We ran LAK ΔSCF on r²SCAN geometries on an O atom (of a hydroxyl; neighbours Ga at 1.83 Å (which has 4 O), Zn at 2.19 Å (3 O); H at 0.979 Å; 0.98 Å from the defect) at interstitial H (charge -1; as a hydroxyl; nearest metals Ga at 2.3 Å, Zn at 2.5 Å, Ga at 2.8 Å, Zn at 2.8 Å and Ga at 2.9 Å) in amorphous In-Ga-Zn-O (In:Ga:Zn = 1:3:2) (remark: a learned potential made the glass; metals trap two of the electrons, and in HSE06 such forms are almost never as stable as charge +1; without the cell's charged background, about 0.2 eV higher per unit of positive charge) and found that its core-level O 1s binding-energy shift (relative to its element's mean in the defect-free film) is 1.35 eV. We ran PBE0-D3(BJ) on the gas-phase reaction Cu(NEt2) → CuH + EtN=CHMe (remark: not checked against measurements) and found that its reaction enthalpy at 298 K is 61.3 kJ/mol and its reaction entropy at 298 K and 1 bar is 154 J/(mol K). We ran scalar-relativistic CCSD(T) on a neutral V atom interacting with a neutral Co atom in vacuum (most stable electronic state found, E = 0 for the dissociated atoms) (remark: not checked against measurements) and found that its interaction energy (0.7 Å apart) is 289.1 eV, its interaction energy (0.8 Å apart) is 163.7 eV, its interaction energy (0.9 Å apart) is 95.20 eV, its interaction energy (1 Å apart) is 54.69 eV, its interaction energy (1.1 Å apart) is 30.36 eV and its interaction energy (1.5 Å apart) is 1.037 eV. When an O atom (bonded to 1 Ga and 2 Zn; 3.54 Å from the defect) at an O vacancy (charge 0; the missing O was bonded to 2 In and 1 Ga; nearest metals In at 1.7 Å, In at 1.8 Å, Ga at 2.4 Å, Ga at 3.5 Å and In at 3.7 Å) in amorphous InGaZnO₄ quenched at 270 K/ps is calculated with r²SCAN (remark: such values missed their lab check; a learned potential made the glass; includes a lasting rearrangement of the glass), the quadrupole coupling C_Q of ¹⁷O is 5.50 MHz and the field-gradient asymmetry η is 0.71. We ran RPBE//r²SCAN+rVV10 on the reaction MoOCl4 → MoOCl3* + Cl* on clean Cu(111) surface (surface cell area 0.88 nm²) (remark: not checked against measurements) and found that its reaction energy (from the separated reactants to the adsorbed products) is -0.39 eV. We ran r²SCAN+rVV10 on Zn-doped antipolar orthorhombic Pbca HfO₂ with 9.38% Zn on the cation sites and 4.69% charge-compensating O vacancies on the O sites (zero stress, one Hf₂₉Zn₃O₆₁ special quasirandom structure (SQS)) and found that its effective coordination number of Zn is 4.9, its mean bond length of Zn is 2.072 Å, its effective coordination number of Hf is 6.6, its mean bond length of Hf is 2.124 Å, its effective coordination number of O is 3.4 and its mean bond length of O is 2.121 Å. We ran LDA on Ba-doped polar orthorhombic ZrO₂ (Pca2₁) with Ba on 3.12% of cation sites and charge-compensating vacancies on 1.56% of O sites ((001) film with εxx = εyy = +3% in the film plane, one quasirandom Zr₃₁BaO₆₃ supercell, monodomain, index 1 for the long axis, index 3 for the polarization direction relative to fluorite) (remark: not checked against measurements) and found that its elastic constant C44 is 76 GPa, its elastic constant C55 is 59 GPa and its elastic constant C66 is 86 GPa. We ran r²SCAN on interstitial H near the interface of Si₃N₄ on the polar faces of Al₀.₂₅Ga₀.₇₅N (interface 2: Si₃N₄ on the (000-1) N-terminated face of Al₀.₂₅Ga₀.₇₅N, site 5.8 Å into the Al₀.₂₅Ga₀.₇₅N, bonded to 1 N at q = +1, to 3 Al at q = -1) (remark: one site in one model; one charge is only metastable; the H stays a proton, with its electrons on the stack's own atoms; the same calculation in HSE06 missed its lab check) and found that its transition level above valence band of Al0.25Ga0.75N (+1/0) is 3.95 eV. We ran LDA on r²SCAN+rVV10 geometries on a vacuum-separated ZrO₂ (011) slab containing 8 cation planes and constructed from the non-centrosymmetric orthorhombic structure (space group Pca2_1) (c is the polar axis, 1 O per 38 Å² exchanged for Cl on each surface (2 Cl per O), faces assigned from the as-cleaved polarization) (remark: not checked against measurements; the film left that phase as it relaxed, and what it became depends on the search) and found that its excess energy per surface area (mean of both faces, relative to the crystal and free HCl and H2O at 0 K) is 0.663 J/m², its energy relative to the bulk monoclinic (P21/c) phase and free HCl and H2O at 0 K is 235.7 meV per cation and its vacuum level at the polarization's positive face minus that at its negative face is 0.00 eV. When Te on Sb's site in zinc-blende GaSb (F-43m) (charge +1) is calculated with r²SCAN, the on-site force constant of Te (in any direction) is 6.5 eV/Å². When Cl on O's site in amorphous Ga2O3 (at an O site originally bonded to Ga at 1.86 Å, Ga at 1.86 Å, Ga at 1.91 Å, Fermi level at the conduction band minimum, against ½Cl2 and ½O2) is calculated with HISS (remark: a learned potential made the glass; not checked against measurements; one site in one model; the ion has left its site, so it's more like an interstitial near a neutral vacancy; includes a lasting rearrangement of the glass), the formation energy (charge -1) is 3.88 eV. When the reaction TaNBr3* → TaBr3* + N* on N-terminated ε-TaN(10-11) is calculated with harmonic transition-state theory on rev-vdW-DF2 (remark: this method missed its lab check on barriers; the saddle has no imaginary mode on a rigid slab; the barrier may be too low, as DFT didn't follow the whole path), the log10 of the forward rate constant in s⁻¹ (200 °C) is -5.2, the log10 of the forward rate constant in s⁻¹ (300 °C) is -2.0, the log10 of the forward rate constant in s⁻¹ (400 °C) is 0.2 and the log10 of the backward rate constant in s⁻¹ (300 °C, per site at unit coverages) is 5.5.